Mg2HfSn2Se8 [C2/m] by r2SCAN+rVV10 => net spin moment 0.00 μ_B/atom